{"formula": "Nb3TaMo4", "sg": "P4/mmm", "xc": "WC", "near-Fermi-level density of states (DOS, window half-width ≈ 0.2 eV) [states/eV per atom]": 0.655}
{"formula": "Hg2Sn2Se3Te", "sg": "Amm2", "xc": "r²SCAN+SOC", "near-Fermi-level density of states (DOS, window half-width ≈ 0.2 eV) [states/eV per atom]": 0.341}
{"formula": "LaMn2", "sg": "Fd-3m", "xc": "HISS", "remark": "not the ground state", "near-Fermi-level density of states (DOS, window half-width ≈ 0.2 eV) [states/eV per atom]": 0.833, "near-E_F spin polarization [%]": -31.88, "highest spin magnetic moment among all atomic sites [μ_B]": 4.771}
{"formula": "MgZr4N5", "sg": "I4/m", "xc": "HSE06", "near-Fermi-level density of states (DOS, window half-width ≈ 0.2 eV) [states/eV per atom]": 0.183}
{"formula": "Co3AgAl4", "sg": "P3m1", "case": "on the lattice of Co3CuAl4", "xc": "v2-sregTM", "near-Fermi-level density of states (DOS, window half-width ≈ 0.2 eV) [states/eV per atom]": 0.633, "near-E_F spin polarization [%]": -34.95, "highest spin magnetic moment among all atomic sites [μ_B]": 1.556}
{"formula": "Ti7Te", "sg": "Fm-3m", "case": "at 3 GPa", "xc": "HSE06", "near-Fermi-level density of states (DOS, window half-width ≈ 0.2 eV) [states/eV per atom]": 0.915}
{"formula": "Sc4Ag2AuAl", "sg": "R-3m", "xc": "HSE06", "near-Fermi-level density of states (DOS, window half-width ≈ 0.2 eV) [states/eV per atom]": 0.547, "modulus of rigidity (Hill average) [GPa]": 40.87, "VRH-averaged elastic modulus E [GPa]": 106.6, "C11 [GPa]": 158.2, "C12 [GPa]": 65.30, "C13 [GPa]": 48.07}
{"formula": "Y3TiSn2N2", "sg": "P3m1", "xc": "r²SCAN", "near-Fermi-level density of states (DOS, window half-width ≈ 0.2 eV) [states/eV per atom]": 0.436, "modulus of rigidity (Hill average) [GPa]": 63.87, "VRH-averaged elastic modulus E [GPa]": 160.0, "C11 [GPa]": 182.6, "C12 [GPa]": 67.14, "C13 [GPa]": 63.72}
{"formula": "C15 NbCr2", "sg": "Fd-3m", "xc": "SCAN", "near-Fermi-level density of states (DOS, window half-width ≈ 0.2 eV) [states/eV per atom]": 1.046}
{"formula": "VFe2Pt2", "sg": "C2/m", "case": "+2% [010] uniaxial strain", "xc": "r²SCAN", "remark": "doubtful", "near-Fermi-level density of states (DOS, window half-width ≈ 0.2 eV) [states/eV per atom]": 0.674, "near-E_F spin polarization [%]": -23.98, "highest spin magnetic moment among all atomic sites [μ_B]": 3.009}
{"formula": "MgCu5Sn", "sg": "P4/mmm", "case": "in the MgPt5Sn lattice", "xc": "HSE06", "near-Fermi-level density of states (DOS, window half-width ≈ 0.2 eV) [states/eV per atom]": 0.351}
{"formula": "Nb3CoFe2", "sg": "P4/mmm", "xc": "PBEsol+SOC", "near-Fermi-level density of states (DOS, window half-width ≈ 0.2 eV) [states/eV per atom]": 0.993, "highest spin magnetic moment among all atomic sites [μ_B]": 1.301, "largest single-atom μ_orb (magnitude) [μ_B]": 0.064}
{"formula": "Y3Mg4Al2", "sg": "C2/m", "xc": "r²SCAN+SOC", "near-Fermi-level density of states (DOS, window half-width ≈ 0.2 eV) [states/eV per atom]": 0.600}
{"formula": "V3Cr2", "sg": "I4/mmm", "xc": "HSE06", "near-Fermi-level density of states (DOS, window half-width ≈ 0.2 eV) [states/eV per atom]": 0.802}
{"formula": "Au7Al3", "sg": "C2/m", "case": "on the lattice of Pd7Al3", "xc": "HSE06", "near-Fermi-level density of states (DOS, window half-width ≈ 0.2 eV) [states/eV per atom]": 0.193}
{"formula": "HfRhCoGa", "sg": "F-43m", "xc": "PBEsol", "near-Fermi-level density of states (DOS, window half-width ≈ 0.2 eV) [states/eV per atom]": 0.511, "average electron speed at the Fermi level [10⁵ m/s]": 3.614, "near-E_F spin polarization [%]": 29.51, "highest spin magnetic moment among all atomic sites [μ_B]": 0.716}
{"formula": "LuNi2", "sg": "Fd-3m", "case": "in the ScNi2 lattice", "xc": "PBEsol", "near-Fermi-level density of states (DOS, window half-width ≈ 0.2 eV) [states/eV per atom]": 0.538, "highest spin magnetic moment among all atomic sites [μ_B]": 0.000}
{"formula": "HfNb2Cr2N5", "sg": "Imm2", "xc": "PBEsol", "near-Fermi-level density of states (DOS, window half-width ≈ 0.2 eV) [states/eV per atom]": 0.467, "near-E_F spin polarization [%]": -0.47, "highest spin magnetic moment among all atomic sites [μ_B]": 2.115}
{"formula": "TiPtGe", "sg": "P21/m", "xc": "PBEsol", "near-Fermi-level density of states (DOS, window half-width ≈ 0.2 eV) [states/eV per atom]": 0.685, "modulus of rigidity (Hill average) [GPa]": 55.74, "VRH-averaged elastic modulus E [GPa]": 150.7, "polycrystalline Poisson's ratio ν (Hill average)": 0.351, "longitudinal wave velocity of the polycrystalline aggregate [km s⁻¹]": 4.602, "transverse acoustic velocity v_T in polycrystalline form [km s⁻¹]": 2.203}
{"formula": "ZrAgGe", "sg": "P4/nmm", "xc": "BLYP", "near-Fermi-level density of states (DOS, window half-width ≈ 0.2 eV) [states/eV per atom]": 0.455}
{"formula": "Zr2NiSbP", "sg": "P6_3/mmc", "case": "in the Zr2NiAsP lattice", "xc": "PBEsol", "remark": "doubtful", "near-Fermi-level density of states (DOS, window half-width ≈ 0.2 eV) [states/eV per atom]": 0.330}
{"formula": "Zr2TiSe3Te3", "sg": "P3m1", "case": "at a pressure of 4.5 GPa", "xc": "r²SCAN+rVV10", "near-Fermi-level density of states (DOS, window half-width ≈ 0.2 eV) [states/eV per atom]": 0.275}
{"formula": "CoPtCuAl6", "sg": "P4mm", "xc": "BLYP", "near-Fermi-level density of states (DOS, window half-width ≈ 0.2 eV) [states/eV per atom]": 0.473}
{"formula": "SrCrS2", "sg": "P4/nmm", "xc": "r²SCAN", "near-Fermi-level density of states (DOS, window half-width ≈ 0.2 eV) [states/eV per atom]": 0.140, "near-E_F spin polarization [%]": 99.29, "highest spin magnetic moment among all atomic sites [μ_B]": 3.644}